DFT results

Compound; Theory; Remark; Shortest Br-Mo distance (adsorbate Br, surface Mo) [Å]; Shortest B-Mo distance (adsorbate B, surface Mo) [Å]; Adsorbate Br–B bond length [Å]
BBr2_ads on molybdenum (111); rev-vdW-DF2; some starts fell apart, so it may be short-lived; 2.66; 2.17; 2.11